* a-Si$_3$N$_4$ with an areal density of 4.3 per nm² for NH$_2$ and 4.3 per nm² for NH, (cyclopentadienyl)tris(dimethylamido)hafnium adsorbed on a full inhibitor layer of benzenethiol (bound by PhSH + NH2* → C6H5S* + NH3; 3.4 per nm²), less one molecule per cell,, surface cell area 1.16 nm²: transition-state theory on rev-vdW-DF2//r2SCAN+rVV10 (remark: not checked against measurements; one patch of a glass that a learned potential made; the slab has a lower form; with estimated vibrations) activation energy for molecular desorption from the Arrhenius equation at 250 °C 0.67 eV, log10 of the first-order rate constant for molecular desorption in s⁻¹ at 150 °C 11.1, log10 of the first-order rate constant for molecular desorption in s⁻¹ at 250 °C 12.7
* adsorbed CH$_2$CHCHC on Si-terminated CoSi$_2$(111): RPBE//rev-vdW-DF2 (remark: the same calculation in rev-vdW-DF2 missed its lab check) E$_{form}$ using CH$_4$ gas and H$_2$ gas as references 5.96 eV
* rock salt MgO, chlorine–vacancy defect pair (Cl$_\text{O}$–V$_\text{O}$), most stable configuration on the diffusion path: DFT-PBEsol (remark: a rival form or path lies close; not checked against measurements) relaxation volume (charge state +1, electron reservoir at the VBM) 15.7 Å^3, relaxation volume in charge state +1 with the Fermi level at the conduction band minimum 25.5 Å^3
* gaseous Mo(EtCp), name: (ethylcyclopentadienyl)molybdenum: binary-encounter-Bethe (BEB) theory on Hartree-Fock orbitals with an ωB97M-V threshold (remark: not checked against measurements; Hartree-Fock's electronic state may differ from DFT's) σ$_{ion}$ (total, electron impact, 50 eV) 20.8 Å², σ$_{ion}$ (total, electron impact, 70 eV) 21.6 Å², σ$_{ion}$ (total, electron impact, 100 eV) 20.8 Å², σ$_{ion}$ (total, electron impact, 200 eV) 16.4 Å², σ$_{ion}$ (total, electron impact, 500 eV) 9.55 Å², σ$_{ion}$ (total, electron impact, 1000 eV) 5.78 Å²
* layer of Mo(ads) on Si-terminated hex-MoSi$_2$(10$\bar{1}$1), supercell area of 1.07 nm²: RPBE//rev-vdW-DF2 (remark: not checked against measurements) ΔE$_f$ per adsorbate at 0.9 nm^-2 vs. Mo(s), mean 0.89 eV
* wurtzite-type ZnO with magnesium substituted on 25% of the cation sites, stress-free, single Zn$_{36}$Mg$_{12}$O$_{48}$ special quasirandom structure, collective polarization reversal through the hexagonal-BN-like intermediate: DFT-r2SCAN P$_{sp}$ (half the switching charge along c) 82.9 μC cm⁻²
* bare Ru(0001), reaction [C2H5O]* + Hf(NEtMe)4 → NEtMe* + [C2H5O]Hf(NEtMe)3 (Hf(NEtMe)4 = tetrakis(ethylmethylamido)hafnium) at a full inhibitor layer of ethanol (bound by EtOH → C2H5O* + ½ H2; 5.7 per nm²), 1.57 nm² cell: r2SCAN+rVV10 (remark: not checked against measurements; the separated products may be too high) ΔE$_{rxn}$ (separated reactants → separated products) 0.43 eV
* TiSi$_2$ (space group Fddd, orthorhombic), vacancy-mediated cobalt diffusion, substitutional on the Ti site, paired with V_Ti, lattice parameters a < b < c: RPBE on r2SCAN geometries (remark: the same calculation in r2SCAN missed its lab check; a structure wasn't relaxed in its final electronic state; an upper bound) activation energy of diffusion at a fixed vacancy concentration 3.51 eV
* clean InP(110) slab, etch step *In + *PH2 + HCl(g) → *In-Cl + PH3(g) (HCl turning PH2 into PH3; once the site has reacted with 2 HCl), 1.47 nm² supercell: RPBE//r2SCAN+rVV10 (remark: not checked against measurements; the reference surface relaxed to a lower form) adsorption energy before reaction (negative if bound) -0.09 eV, ΔE$_{rxn}$ (separated reactants → separated products) -0.18 eV, reaction energy from the separated reactants to the separated products, at the best site found -0.58 eV, reaction energy before product desorption, relative to the separated reactants 0.24 eV
* InGaZnO$_4$ (space group P2/m, monoclinic), mercury substituting for gallium, ordered cation arrangement, net magnetization 1 μB (q = 0), 0 μB (q = -1): HSE06 + one-dimensional multiphonon theory (remark: such values missed their lab check badly, and real capture can be far faster) σ$_n$ (direct multiphonon, 300 K, q = 0) 1.2e-17 cm², σ$_n$ (direct multiphonon, 150 K, q = 0) 3.5e-18 cm², σ$_n$ (direct multiphonon, 450 K, q = 0) 3.7e-17 cm², electron capture coefficient C$_n$ at 300 K by direct multiphonon capture, initial charge state 0 2.7e-10 cm³/s, E$_σ$ for electron capture near 300 K, initial charge state q = 0 0.07 eV
* amorphous SiO$_2$ slab bearing 4.1 OH per square nanometer of surface, gain peak (mostly the antisymmetric C-H stretch of CH3 bonded to Si) in the infrared difference spectrum (after less before, reacting groups only, field normal to the surface, 20 cm-1 line width) of the step O-H* + SiMe3Cl → O-SiMe3* + HCl, 1.5 nm² surface cell: r2SCAN+rVV10 (remark: such values missed their lab check in r2SCAN+rVV10; one small patch, and a learned potential made the glass; the product may have lower forms) vibrational frequency in the harmonic approximation 3098 1/cm
* zinc blende SiGe (space group F$\bar{4}$3m, cubic), carbon at an interstitial site, an ordered alloy, charge -1, spin 1/2, about Cs symmetry, nucleus: Ge with 4 Si at 2.42 to 2.51 Å, 3.45 Å from the atom with the most spin: DD-PBE0 on HSE06 geometries (remark: the isotropic part lacks core polarization) isotropic ⁷³Ge hyperfine constant -36.0 MHz, b(⁷³Ge) (hyperfine tensor with A∥ = a + 2b) 0.75 MHz
* CH$_3$C(N)NCHO on Cu(111): r2SCAN+rVV10//rev-vdW-DF2 (remark: the same calculation in rev-vdW-DF2 missed its lab check) ΔE$_{form}$ (ref. CH$_4$(g), NH$_3$(g), H$_2$O(g), H$_2$(g)) 4.75 eV
* gaseous GeHEt, name: ethylhydridogermanium: CCSD(T)//ωB97X-D3(BJ) (remark: not checked against measurements) vertical ionization energy 8.69 eV, adiabatic ionization energy 8.27 eV, vertical electron affinity EA_v 0.75 eV, adiabatic electron affinity EA_ad 0.83 eV, anion VDE 0.87 eV
* NbReSi (space group P-62m), r2SCAN structure: DFT-HSE06 ρ₀λ product along a (constant mean free path approximation) 31.8 ×10⁻¹⁶ Ω m², ρ₀λ product along c (constant mean free path approximation) 11.0 ×10⁻¹⁶ Ω m², constant-mean-free-path ρλ (harmonic mean over the three principal axes) 19.5 ×10⁻¹⁶ Ω m²
* amorphous phase of In-Ga-Zn-O with 3:1:1 cation stoichiometry, In atom (bonded to 6 O at 2.05 to 2.45 Å), quenched sample no. 2, free of defects: DFT-r2SCAN (remark: such values missed their lab check, which had only other elements; a learned potential made the glass) ¹¹⁵In C_Q 269 MHz, quadrupole asymmetry parameter η 0.56